compound, space group, system, theory, result
MgCdSe2, R3m, "biaxial ε∥ = +1%, (10-10) plane", RPBE, E_strained − E_unstrained 1.159 meV/atom; mean biaxial stress (tension positive) 0.642 GPa
W3MoO12, P4mm, "biaxial ε∥ = +1%, (001) plane", PET-OMat-S (machine-learned potential), E_strained − E_unstrained 4.013 meV/atom; mean biaxial stress (tension positive) 4.546 GPa
VTaO4, Cmmm, +1.2% uniaxial strain along [001], PET-OMat-S (machine-learned potential), "E_strained − E_unstrained 1.717 meV/atom; uniaxial stress (+ tensile, − compressive) 3.797 GPa"
Y2ScInN4, Cm, "biaxially strained by +2% in the (001) plane, cell otherwise fixed", DFT (r2SCAN), E_strained − E_unstrained 13.66 meV/atom; mean biaxial stress (tension positive) 7.733 GPa
Ga3AlN4, P-43m, "biaxial ε∥ = -1%, (001) plane", GFN1-xTB (tight binding), E_strained − E_unstrained 1.184 meV/atom; mean biaxial stress (tension positive) -1.510 GPa
epsilon-FeSi, P2_13, -3% uniaxial deformation along [111], SevenNet-0 (machine-learned potential), "E_strained − E_unstrained 5.811 meV/atom; uniaxial stress (+ tensile, − compressive) -5.648 GPa"
half-Heusler TiPtGe, F-43m, +2.4% uniaxial deformation along [001], LAK, "E_strained − E_unstrained 4.411 meV/atom; uniaxial stress (+ tensile, − compressive) 3.183 GPa"
GaAlN2, R3m, "biaxial ε∥ = +2%, (0001) plane", PET-MAD-S 1.6 (machine-learned potential), E_strained − E_unstrained 12.72 meV/atom; mean biaxial stress (tension positive) 9.014 GPa